Simulation summary

At the r2SCAN+rVV10 level, the (0001) surface of Zr8Sn2N7 in P-3m1 shows a vacuum work function of 5.1 eV. At the DFT (r2SCAN) level, a (11-20)-oriented surface of Co3Fe2Mn in #164 shows a vacuum work function of 4.8 eV. At the DFT (LDA) level, DyFeSi in P4/nmm (compare: mixture) (remark: 4f levels left out) shows a DFT-LDA bandgap E_g of 0.00 eV. According to DFT (r2SCAN), FeCr11Si24 in #21 has a largest local moment of 1.60 μB, a volume magnetization μ_0M of 0.00 T and a min(E_non-FM) − E_FM of -13 meV per magnetic atom. At the hybrid DFT (HSE06) level, ReW2Ba2CsO12 in #2 shows a calculated E_g^dir of 4.80 eV. According to r2SCAN+rVV10, GdAs31Te16Se32 in #8 has an average volume per atom of 26 A^3/atom. According to r2SCAN+rVV10, against HSE06's band edges, Sb at the Te position (SbTe) in Al2GaTe3 in #12 has a donor ionization energy ΔE_D from the conduction band edge of 1.92 eV, an acceptor ionisation energy (E_A − E_V) of 0.48 eV, a deepest defect level measured from the nearest band edge of 0.48 eV, a peak position of the acceptor luminescence band of 1.29 eV and a classical carrier capture barrier ΔE_b of 2.07 eV. According to DFT (r2SCAN), the He interstitial (He(i)) in Zr9S2 in #141 has an E_b of one added He atom of -1.86 eV, a change in cell volume induced by one extra helium atom of 4.3 Å3 and a change in total magnetization of the cell upon insertion of one He atom of 0.00 μB. At the r2SCAN+rVV10 level, MgRb3CsBr6 in #167 shows a net magnetization of 0.0 Bohr magnetons per atom. At the r2SCAN+rVV10 level, Cs2S3O10 in #2 shows a net magnetization of 0.0 Bohr magnetons per atom. At the r2SCAN, against HSE06's band edges level, the H interstitial (H(i)) in Al4Ga5SbAs6P2 in #44 shows a formation energy of H_i⁺ at the VBM of 1.91 eV. At the RPBE level, a (110)-oriented surface of Mo2W2NbAs4 in #83 (slab: large) shows a RPBE ΔE_ads(*H) of -0.24 eV, a RPBE ΔE_ads(*S) of -1.08 eV and a RPBE adsorption energy difference E_ads(H) − E_ads(S) of 0.84 eV. According to DFT (r2SCAN), InCdBaLiSe4 in #82 has a formation energy from the elements of -1.3 eV per atom. At the DFT (r2SCAN) level, AlInNa2Se4 in #121 shows a mass density of 4.30 g/cm3, a signed distance to the hull of all other phases (positive above) of 31 meV per atom and a cohesive energy (E_coh) of 3.38 eV per atom. According to r2SCAN+rVV10, MgCa4Te5 in #166 has an average volume per atom of 31 A^3/atom. At the r2SCAN+rVV10 level, a (10-12)-oriented surface of GaInSe3 in #159 shows a surface formation energy of 0.5 J/m2. According to r2SCAN+rVV10, a (001)-oriented surface of GaRh4GeAs2 in #6 has a surface formation energy of 1.8 J/m2. According to r2SCAN+U, GaNi2KO6 in #162 has an average volume per atom of 13 A^3/atom. At the DFT (r2SCAN) level, PbSn3O8 in P2 shows a net magnetization of 0.0 Bohr magnetons per atom. According to DFT (r2SCAN), Ni7Co12Li2 in #164 (remark: the magnetic order is undecided) has a largest local moment of 1.93 μB, a volume magnetization μ_0M of 1.32 T, a modulus of the electron spin polarization P(E_F) of 53 % and a min(E_non-FM) − E_FM of 0.0 meV per magnetic atom. According to DFT (r2SCAN), a (101)-oriented surface of Zn4NH4O2F5 in #6 has a surface formation energy of 0.4 J/m2. At the DFT (r2SCAN) level, Si2BC2P in #36 shows an average volume per atom of 11 A^3/atom. According to HSE06+D3, GeSi9 in #160 has a formation energy from the elements of 0.0 eV per atom. According to DFT (r2SCAN), a (021)-oriented surface of SnSr3Te4 in #65 has a VBM depth below vacuum of 4.6 eV. At the DFT (r2SCAN) level, UHgO4 in #65 shows a mass density of 8.96 g/cm3 and a cohesive energy (E_coh) of 5.18 eV per atom. According to r2SCAN+rVV10, PbO in #72 has a compression modulus of 28 GPa. Experiment gives PbO (massicot, Pbcm) a bulk modulus of 22.7 GPa (single crystal, isothermal, single-crystal XRD compression). At the DFT (r2SCAN) level, ScCu4Cd in F-43m shows a net magnetization of 0.0 Bohr magnetons per atom. According to DFT (r2SCAN), IrBaTe2 in #129 has a net magnetization of 0.0 Bohr magnetons per atom. At the hybrid DFT (HSE06) level, ZrHfBa2O6 in #225 shows a net magnetization of 0.0 Bohr magnetons per atom. At the r2SCAN0 level, Sr15Be(O2)16 in Cm shows a calculated bandgap of 6.0 eV. At the r2SCAN+rVV10, against HSE06's band edges level, the Cl interstitial (Cl(i)) in olivine-type Al2BeO4 shows a donor ionization energy ΔE_D from the conduction band edge of 4.28 eV, an acceptor ionisation energy (E_A − E_V) of 4.09 eV and a deepest defect level measured from the nearest band edge of 4.09 eV. According to hybrid DFT (HSE06), Pt2In2O7 in Fd-3m has a calculated bandgap of 3.8 eV.